## low-density amorphous InGaZnO4 (4.75 g/cm³), O atom (bonded to 3 Ga; 2.97 Å from the defect) at an O vacancy holding two H (charge +2; as one H on metal and a hydroxyl; the missing O was bonded to 1 Ga and 2 Zn; nearest metals Ga at 1.8 Å, Zn at 2.5 Å, Zn at 2.8 Å, In at 3.1 Å and Ga at 3.7 Å)
HSE06 on r2SCAN geometries results
remark: such values missed their lab check; a learned potential made the glass
C_Q (e²qQ/h) of ¹⁷O: 5.44 MHz